Calculated properties

ordered Zr0.5Ti0.5Te2 (P2/m, #10), 2D sheet, 1 layer; DFT-LDA (remark: doubtful); electronic DOS in a window of about ±0.2 eV centered on the Fermi energy 0.368 states/eV per atom
NbMoCN(11-20) surface (P3m1, #156), 5.9 Å film; GGA-PBE; surface formation energy 2.26 J m-2